DFT results

[r²SCAN] Ir2MoO6 (space group P312): formation energy = -1.32 eV atom⁻¹
[r²SCAN+rVV10] β-Ag2Te: density ρ = 8.45 g/cm^3, E_hull (compound itself excluded from the hull) = -46 meV per atom, atomisation energy per atom = 3.03 eV atom⁻¹, N(EF) = 0.01 per eV per atom; vs experimental value: density 8.4 g/cm³ (hessite), cohesive energy 2.82 eV per atom (heats of formation)
[r²SCAN] VCoB (space group Cmcm): maximum on-site magnetic moment = 1.74 Bohr magnetons, saturation magnetisation μ_0M_s = 0.70 T, spin polarization ratio at the Fermi energy (absolute value) = 15 %, E(lowest non-FM order) − E(FM) = 4.9 meV per magnetic atom
[r²SCAN+U] Na3Fe5Mo2O10 (space group P-1): formation energy = -1.69 eV atom⁻¹
[r²SCAN] Mn2RuPd9 (space group P-3m1): magnetic moment per atom = 1.13 Bohr magnetons per atom
[r²SCAN+rVV10] Rb2MgSiSe4 (space group I-42m): magnetic moment per atom = 0.00 Bohr magnetons per atom
[r²SCAN] AcMnGe (space group P4/nmm): maximum on-site magnetic moment = 3.88 Bohr magnetons, saturation magnetisation μ_0M_s = 0.00 T, spin polarization ratio at the Fermi energy (absolute value) = 0.0 %, E(lowest non-FM order) − E(FM) = -169 meV per magnetic atom
[r²SCAN] Mn4Bi3As (space group P-6m2) (remark: the magnetic order is undecided): maximum on-site magnetic moment = 4.05 Bohr magnetons, saturation magnetisation μ_0M_s = 0.00 T, spin polarization ratio at the Fermi energy (absolute value) = 0.0 %, E(lowest non-FM order) − E(FM) = -1 meV per magnetic atom
[PBEsol+DMFT at 600 K with a fixed double counting, paramagnetic] HgVCl3 (space group Cmcm), double counting: fixed, kelvin: 600: band gap of the paramagnetic state from DMFT = 0.0 eV, largest PM-state long-lived site magnetic moment along one axis calculated with DMFT = 2.6 Bohr magnetons, largest DMFT instantaneous on-site magnetic moment (z component) = 2.82 Bohr magnetons
[r²SCAN+U] NaNiF4 (space group P2_1/c): formation energy = -2.30 eV atom⁻¹
[r²SCAN] CsAlCl4 (space group I-4): high-frequency dielectric constant ε∞ (r2SCAN) = 2.58
[r²SCAN] Ba2InO3F (space group P4/nmm): magnetic moment per atom = 0.00 Bohr magnetons per atom
[DD-RSH-CAM with spin-orbit coupling] LuAlB2O6 (space group C2/c): computed E_gap = 9.93 eV
[diffusion Monte Carlo on cohesion (with LDA's fixed nodes)] YAlO3 (space group Pnma): DMC cohesive energy = 6.95 eV atom⁻¹
[r²SCAN+U, with Eu²⁺ and U = 5 eV] Eu3PI3 (space group R-3c): position of the lowest unoccupied 4f level (r2SCAN+U) = 9.0 eV, position of the highest occupied 4f level (r2SCAN+U) = -1.5 eV
[r²SCAN] CaYRu2O6 (space group Amm2): maximum on-site magnetic moment = 0.81 Bohr magnetons, saturation magnetisation μ_0M_s = 0.00 T, spin polarization ratio at the Fermi energy (absolute value) = 0.0 %, E(lowest non-FM order) − E(FM) = -40 meV per magnetic atom